Simulation summary

## mono-Cl-terminated Si(100)-(2×1) (one Cl bonded to each dimer atom), etch step Cl(g) → Cl (on the site's own Si), with the surface's Ge-Si (the named bond) parted (the first reaction of Cl• near the Si-Ge back bond of (*Ge)(*Si)SiCl2; once the site has reacted with 1 Cl2; Ge in place of one of the site's Si neighbours), 1.18 nm² cell
RPBE//r²SCAN+rVV10 results
remark: not checked against measurements; includes the strain of a crowded layer; the path was followed in a higher electronic state; without the halogen atom's spin-orbit coupling
reaction energy referenced to the separated reactants: -1.88 eV

## CH2NH2* → CH2NH* + H* on Co(0001)
optB88-vdW//rev-vdW-DF2 results
remark: not checked against measurements
reaction energy at infinite separation of the adsorbed species: -0.20 eV